First-principles data

formula, symmetry, method, result
Zr2SbO6, Cc, r2SCAN, compression modulus 159 GPa
TiNbNi2, "R3m, rhombohedral", r2SCAN, max. atomic moment 0.71 Bohr magnetons; absolute DOS spin polarization at EF 5 %
AlSbSiO6, P42nm, r2SCAN+rVV10, crystal density 5.43 g/cc; energy above the convex hull of competing phases 47 meV/atom; cohesive energy 5.72 eV/atom
PtMoS4, "P63/mmc, hexagonal", r2SCAN+rVV10, theoretical band gap 0.29 eV